{"formula": "Cs2BaTa2O7", "sg": "I4/mmm", "xc": "DFT-r2SCAN", "⟨q_Bader⟩(Cs) [e]": 0.85, "⟨q_Bader⟩(Ba) [e]": 1.58, "⟨q_Bader⟩(Ta) [e]": 2.98, "⟨q_Bader⟩(O) [e]": -1.32}
{"formula": "NbNi4", "sg": "Imma", "xc": "DFT-r2SCAN", "400–700 nm absorption cross section per volume of a sphere in water in the small-particle limit [μm²/μm³]": 8.4, "700–1350 nm absorption cross section per volume of a sphere in water in the small-particle limit [μm²/μm³]": 2.5}
{"formula": "NbRh2Pt6", "sg": "C2/m", "xc": "DFT-r2SCAN", "ρλ along the worst axis [×10⁻¹⁶ Ω m²]": 12.4, "degree of spin polarization of the current [%]": 0.0}
{"formula": "C10H10Br2N6O2Zn", "sg": "P21/m", "xc": "r²SCAN+rVV10", "energy above the convex hull [meV atom⁻¹]": 192, "cohesive energy (E_coh) [eV per atom]": 4.77, "ρ [g/cc]": 2.27}
{"formula": "Sc3Cu3Zn8", "sg": "Immm", "xc": "DFT-r2SCAN", "imaginary part of the dielectric constant due to interband transitions at 0.5 eV": 87, "imaginary part of the dielectric constant due to interband transitions at 0.75 eV": 56, "imaginary part of the dielectric constant due to interband transitions at 1 eV": 47, "imaginary part of the dielectric constant due to interband transitions at 1.25 eV": 37, "imaginary part of the dielectric constant due to interband transitions at 1.5 eV": 24, "imaginary part of the dielectric constant due to interband transitions at 2 eV": 14}
{"formula": "LaOsSi", "sg": "P4/nmm", "xc": "DFT-r2SCAN", "real part of the dielectric function at 633 nm": 10, "ε″(633 nm)": 13}
{"formula": "Tl4CrBr7", "sg": "C2/m", "xc": "r²SCAN+U+rVV10", "magnetization M [μB/atom]": 0.26}
{"formula": "Ba2CrO3Cl", "sg": "P4/nmm", "xc": "r²SCAN+U shifted to the HSE06 gap", "long-wavelength refractive index": 1.98, "high-frequency dielectric constant ε∞": 3.92, "RI at 589 nm": 2.03, "optical birefringence (λ → ∞)": 0.018, "birefringence value (Δn) at λ = 589 nm": 0.040, "Vd": 23}